| Formula | System | Functional | Remark | Result |
|---|---|---|---|---|
| polar o-Hf0.5Zr0.5O2 with 18.8% of the cations replaced by Er and 4.69% of the O sites left vacant as compensation | stress-free, one quasi-random Hf13Zr13Er6O61 cell | r2SCAN+rVV10 | the polar phase is strongly distorted; a more distorted form of the stress-free polar phase is lower | effective CN of O 3.4; average bond length lav of O 2.150 Å |
| tetragonal (P42/nmc) Hf0.5Zr0.5O2 with Mg on 3.12% of the cation sites and compensating vacancies on 1.56% of the O sites | clamped to the polar phase's (111) plane at -3% biaxial strain, in its own lowest orientation, one quasi-random Zr16Hf15MgO63 cell | r2SCAN+rVV10 | the tetragonal cell is distorted, and is tetragonal only on average | effective CN of O 3.3; average bond length lav of O 2.126 Å |
| Ce-doped t-Hf0.5Zr0.5O2 (P42/nmc, 6.25% Ce on cation sites) | clamped to the polar phase's (001) plane at -3% biaxial strain, in its own lowest orientation, one quasi-random Hf15Zr15Ce2O64 cell | r2SCAN+rVV10 | - | effective CN of O 3.3; average bond length lav of O 2.139 Å |
| t-Hf0.5Zr0.5O2:Ca (P42/nmc) with 3.12% Ca on the cation sublattice and 1.56% charge-compensating V_O on the O sublattice | clamped to the polar phase's (111) plane at +2% biaxial strain, in its own lowest orientation, one quasi-random Zr16Hf15CaO63 cell | r2SCAN+rVV10 | the tetragonal cell is distorted, and is tetragonal only on average | effective CN of O 3.3; average bond length lav of O 2.140 Å |
| polar orthorhombic (Pca21) Hf0.5Zr0.5O2 with Mg on 6.25% of the cation sites and compensating vacancies on 3.12% of the O sites | stress-free, one quasi-random Hf15Zr15Mg2O62 cell | r2SCAN+rVV10 | - | effective CN of O 3.4; average bond length lav of O 2.129 Å |
| antipolar orthorhombic (Pbca) Hf0.5Zr0.5O2 with Sr on 9.38% of the cation sites and compensating vacancies on 4.69% of the O sites | stress-free, one quasi-random Zr15Hf14Sr3O61 cell | r2SCAN+rVV10 | - | effective CN of O 3.2; average bond length lav of O 2.132 Å |
| t-Hf0.5Zr0.5O2:Zn (P42/nmc) with 3.12% Zn on the cation sublattice and 1.56% charge-compensating V_O on the O sublattice | clamped to the polar phase's (111) plane at -2% biaxial strain, in its own lowest orientation, one quasi-random Zr16Hf15ZnO63 cell | r2SCAN+rVV10 | the tetragonal cell is distorted, and is tetragonal only on average | effective CN of O 3.3; average bond length lav of O 2.129 Å |
| wz-Zn0.67Mg0.33O with a cation-site Be concentration of 16.7% | stress-free, one quasi-random Zn24Mg16Be8O48 cell | r2SCAN+rVV10 | - | effective CN of O 3.6; average bond length lav of O 1.886 Å |
| Y,Ce-codoped polar orthorhombic (Pca2_1) HfO2 with Y on 6.25% and Ce on 3.12% of the cation sites and compensating vacancies on 1.56% of the O sites | stress-free, one quasi-random Hf29Y2CeO63 cell | r2SCAN+rVV10 | - | effective CN of O 3.4; average bond length lav of O 2.138 Å |
| antipolar Pbca phase of Hf0.5Zr0.5O2 with Ni substituted on 6.25% of the cation sites and 3.12% of the O sites vacant for charge compensation | stress-free, one quasi-random Hf15Zr15Ni2O62 cell | r2SCAN+rVV10 | - | effective CN of O 3.4; average bond length lav of O 2.129 Å |
| antipolar Pbca phase of Hf0.5Zr0.5O2 with Zn substituted on 9.38% of the cation sites and 4.69% of the O sites vacant for charge compensation | stress-free, one quasi-random Zr15Hf14Zn3O61 cell | r2SCAN+rVV10 | - | effective CN of O 3.4; average bond length lav of O 2.126 Å |
| antipolar orthorhombic (Pbca) HfO2 with La on 12.5% of the cation sites, Ti on 6.25% of the cation sites and compensating vacancies on 3.12% of the O sites | stress-free, one quasi-random Hf26La4Ti2O62 cell | r2SCAN+rVV10 | - | effective CN of O 3.2; average bond length lav of O 2.122 Å |
| polar o-Hf0.5Zr0.5O2 with 6.25% of the cations replaced by Sr and 3.12% of the O sites left vacant as compensation | stress-free, one quasi-random Hf15Zr15Sr2O62 cell | r2SCAN+rVV10 | - | effective CN of O 3.3; average bond length lav of O 2.134 Å |
| antipolar orthorhombic Hf0.5Zr0.5O2 (space group Pbca) in which vanadium substitutes for 6.25% of the cations and nitrogen for 3.12% of the anions | stress-free, one quasi-random Hf15Zr15V2O62N2 cell | r2SCAN+rVV10 | - | effective CN of O 3.4; average bond length lav of O 2.132 Å; effective CN of N 1.0; average bond length lav of N 1.624 Å |
| Pca2_1 Hf0.5Zr0.5O2:Ge with 3.12% Ge on the cation sublattice and 1.56% uncompensated O vacancies on the O sublattice | stress-free, one quasi-random Zr16Hf15GeO63 cell | r2SCAN+rVV10 | - | effective CN of O 3.4; average bond length lav of O 2.133 Å |
| polar orthorhombic (Pca21) HfO2 with Sc on 3.12% of the cation sites and Ta on 3.12% of the cation sites | stress-free, one quasi-random Hf30ScTaO64 cell | r2SCAN+rVV10 | - | effective CN of O 3.4; average bond length lav of O 2.127 Å |
| monoclinic (P21/c) Hf0.5Zr0.5O2 with Cr on 12.5% of the cation sites and compensating vacancies on 3.12% of the O sites | stress-free, one quasi-random Hf14Zr14Cr4O62 cell | r2SCAN+rVV10 | - | effective CN of O 3.4; average bond length lav of O 2.109 Å |
| polar orthorhombic (Pca21) HfO2 with Al on 6.25% of the cation sites and Ta on 6.25% of the cation sites | (001) film at 0% biaxial strain, one quasi-random Hf28Al2Ta2O64 cell | r2SCAN+rVV10 | - | effective CN of O 3.3; average bond length lav of O 2.105 Å |
| In+Nb co-substituted HfO2 with the tetragonal P42/nmc structure (cation-site fractions: 6.25% In, 6.25% Nb) | stress-free, one quasi-random Hf28In2Nb2O64 cell | r2SCAN+rVV10 | the tetragonal cell is distorted, and is tetragonal only on average | effective CN of O 3.2; average bond length lav of O 2.121 Å |
| antipolar orthorhombic ZrO2 (Pbca) with 3.12 cat.% La, 3.12 cat.% Y and charge-compensating oxygen vacancies (1.56% of O sites) | stress-free, one quasi-random Zr30LaYO63 cell | r2SCAN+rVV10 | - | effective CN of O 3.4; average bond length lav of O 2.151 Å |
| antipolar o-HfO2 (Pbca) with 12.5% of cation sites occupied by Ga and 12.5% by Nb | stress-free, one quasi-random Hf24Ga4Nb4O64 cell | r2SCAN+rVV10 | - | effective CN of O 3.4; average bond length lav of O 2.104 Å |
| non-polar orthorhombic (Pbcn) HfO2 with Al on 12.5% of the cation sites and Nb on 12.5% of the cation sites | stress-free, one quasi-random Hf24Al4Nb4O64 cell | r2SCAN+rVV10 | - | effective CN of O 2.8; average bond length lav of O 2.040 Å |
| antipolar Pbca phase of Hf0.5Zr0.5O2 with Sc substituted on 6.25% of the cation sites and 1.56% of the O sites vacant for charge compensation | clamped to the polar phase's (001) plane at -2% biaxial strain, in its own lowest orientation, one quasi-random Hf15Zr15Sc2O63 cell | r2SCAN+rVV10 | - | effective CN of O 3.4; average bond length lav of O 2.135 Å |
| vanadium-doped monoclinic Hf0.5Zr0.5O2, S.G. P21/c, cation-site fractions 12.5% V and 3.12% compensating vacancies | stress-free, one quasi-random Zr14Hf13V4O64 cell | r2SCAN+rVV10 | - | effective CN of O 2.9; average bond length lav of O 2.051 Å |
| polar orthorhombic (Pca21) Hf0.5Zr0.5O2 with Sr on 3.12% of the cation sites and compensating vacancies on 1.56% of the O sites | (111) film at -3% biaxial strain, one quasi-random Zr16Hf15SrO63 cell | r2SCAN+rVV10 | - | effective CN of O 3.3; average bond length lav of O 2.115 Å |
| polar o-Hf0.5Zr0.5O2 with 3.12% of the cations replaced by Ba and 1.56% of the O sites left vacant as compensation | (111) film at +2% biaxial strain, one quasi-random Zr16Hf15BaO63 cell | r2SCAN+rVV10 | - | effective CN of O 3.3; average bond length lav of O 2.145 Å |
| tetragonal Hf0.5Zr0.5O2 in P42/nmc with Nb at 12.5% of the cation sites and cation vacancies at 3.12% of the cation sites for charge neutrality | stress-free, one quasi-random Zr14Hf13Nb4O64 cell | r2SCAN+rVV10 | the tetragonal cell is distorted, and is tetragonal only on average | effective CN of O 3.1; average bond length lav of O 2.113 Å |
| monoclinic (P21/c) ZrO2 with Gd on 6.25% of the cation sites, Ti on 3.12% of the cation sites and compensating vacancies on 1.56% of the O sites | stress-free, one quasi-random Zr29Gd2TiO63 cell | r2SCAN+rVV10 | - | effective CN of O 3.4; average bond length lav of O 2.140 Å |
| tetragonal (P42/nmc) Hf0.5Zr0.5O2 with Al on 6.25% of the cation sites and compensating vacancies on 1.56% of the O sites | clamped to the polar phase's (111) plane at 0% biaxial strain, in its own lowest orientation, one quasi-random Hf15Zr15Al2O63 cell | r2SCAN+rVV10 | the tetragonal cell is distorted, and is tetragonal only on average | effective CN of O 3.1; average bond length lav of O 2.109 Å |
| polar orthorhombic (Pca21) HfO2 with Al on 6.25% of the cation sites and Nb on 6.25% of the cation sites | (001) film at -2% biaxial strain, one quasi-random Hf28Al2Nb2O64 cell | r2SCAN+rVV10 | - | effective CN of O 3.3; average bond length lav of O 2.090 Å |
| polar orthorhombic (Pca21) ZrO2 with La on 6.25% of the cation sites and Nb on 6.25% of the cation sites | (001) film at +2% biaxial strain, one quasi-random Zr28La2Nb2O64 cell | r2SCAN+rVV10 | - | effective CN of O 3.2; average bond length lav of O 2.148 Å |
| tetragonal Hf0.5Zr0.5O2 in P42/nmc with W at 12.5% of the cation sites and cation vacancies at 6.25% of the cation sites for charge neutrality | stress-free, one quasi-random Zr14Hf12W4O64 cell | r2SCAN+rVV10 | the tetragonal cell is distorted, and is tetragonal only on average | effective CN of O 2.9; average bond length lav of O 2.084 Å |